## Y4O in Pm-3m
DFT (r2SCAN) results
volume dependence of the magnetic moment, ∂ln m/∂ln V: 1.45
bulk modulus B: 57.7 GPa

## Sn$_{2}$CoMg$_{2}$ in C2/c, monoclinic
DFT (r2SCAN) results
abs(C$_{Q}$) for Co: 42.1 MHz
max. NQR freq. (Co): 8.49 MHz
electric field gradient (EFG) V$_{zz}$ at tin nuclei: 20.5 ×10²¹ V/m²
asymmetry parameter η of the Sn EFG tensor: 0.94

## NpNa$_{2}$Cs$_{3}$Cl$_{9}$ in P$\bar{3}$m1, trigonal
r²SCAN+rVV10 results
magnetic polarization J: 0.076 T

## Cu$_{2}$TlCsSe$_{2}$ in Cmcm, orthorhombic
r²SCAN+rVV10 results
electric field gradient (EFG) V$_{zz}$ at copper nuclei: -8.96 ×10²¹ V/m²
asymmetry parameter η of the Cu EFG tensor: 0.00
abs(C$_{Q}$) for Cu: 47.6 MHz
max. NQR freq. (Cu): 23.8 MHz
electric field gradient (EFG) V$_{zz}$ at selenium nuclei: -11.6 ×10²¹ V/m²
asymmetry parameter η of the Se EFG tensor: 0.65

## InCu$_{2}$Ba$_{5}$ in I4/mcm, tetragonal
DFT (r2SCAN) results
number of electrons in occupied 5p states per Ba atom: 6.0
barium 5p band centre (filled states only, Fermi level at zero): -14.53 eV
number of electrons in occupied 3d states per Cu atom: 9.9
copper 3d band centre (filled states only, Fermi level at zero): -2.87 eV
number of electrons in occupied 5s states per In atom: 1.7
indium 5s band centre (filled states only, Fermi level at zero): -5.00 eV

## UPaO$_{4}$ in I4$_{1}$/amd, tetragonal
r²SCAN+U results
magnetic polarization J: 0.42 T

## BIT (Bi$_{4}$Ti$_{3}$O$_{12}$) in Cc, monoclinic
r²SCAN shifted to the HSE06 gap+SOC results
refractive index n (λ → ∞): 2.43
optical permittivity ε$_{opt}$: 5.90
optical constant n at 589 nm: 2.53
long-wavelength birefringence: 0.058
optical birefringence at 589 nm: 0.070
Abbe no.: 19
experiment: Bi4Ti3O12 (phase not stated): refractive index 2.6725 (at 589 nm)

## Rh$_{2}$Se$_{3}$ in P$\bar{3}$1c, trigonal
DFT (r2SCAN) results
electronic density of states at the Fermi level N(E$_{F}$): 0.27 per eV per atom

## NiBi$_{2}$TlO$_{6}$ in R3, rhombohedral
r²SCAN+U shifted to the HSE06 gap results
theoretical absorption onset relative to the band gap: 0.35 eV
E$_{onset}$ (direct absorption, α = 10/μm): 1.23 eV
α at 589 nm (direct transitions only): 6.9 per μm
η$_{max}$ of an ideal 0.5 μm thick solar cell (direct transitions only): 18.8 %

## Mg4Zn3Sn in P4/mmm
DFT (r2SCAN) results
mean net atomic charge of Mg from Bader analysis: 1.51 e
mean net atomic charge of Zn from Bader analysis: -1.44 e
mean net atomic charge of Sn from Bader analysis: -1.72 e

## NiNa$_{6}$Cl$_{8}$ in Fm$\bar{3}$m, cubic
r²SCAN+U results
volume per atom: 22.8 Å³ per atom

## PuBaCsCl$_{6}$ in P$\bar{3}$1c, trigonal
r²SCAN+U results
formation energy: -2.54 eV per atom

## InZn$_{2}$PdSr in Imm2, orthorhombic
DFT (r2SCAN) results
Sr 4d contribution to N(E$_{F}$) in states per eV per Sr atom: 0.73
Pd 4d contribution to N(E$_{F}$) in states per eV per Pd atom: 0.20
Zn 3d contribution to N(E$_{F}$) in states per eV per Zn atom: 0.009
In 5s contribution to N(E$_{F}$) in states per eV per In atom: 0.057
In 5p contribution to N(E$_{F}$) in states per eV per In atom: 0.77

## Tl2MnTe3O12 in R-3m
DFT (r2SCAN) results
electric field gradient (EFG) V$_{zz}$ at tellurium nuclei: -17.1 ×10²¹ V/m²
asymmetry parameter η of the Te EFG tensor: 0.16

## InZnNaCl$_{6}$ in P$\bar{3}$1c, trigonal
r²SCAN+rVV10 results
electric field gradient (EFG) V$_{zz}$ at chlorine nuclei: -11.0 ×10²¹ V/m²
asymmetry parameter η of the Cl EFG tensor: 0.59
abs(C$_{Q}$) for Cl: 21.8 MHz
max. NQR freq. (Cl): 11.5 MHz

## AgMgSrGe$_{2}$ in I$\bar{4}$m2, tetragonal
DFT (r2SCAN) results
imaginary part of the dielectric constant due to interband transitions at 0.5 eV: 9.7
imaginary part of the dielectric constant due to interband transitions at 0.75 eV: 7.7
imaginary part of the dielectric constant due to interband transitions at 1 eV: 7.1
imaginary part of the dielectric constant due to interband transitions at 1.25 eV: 11
imaginary part of the dielectric constant due to interband transitions at 1.5 eV: 13
imaginary part of the dielectric constant due to interband transitions at 2 eV: 15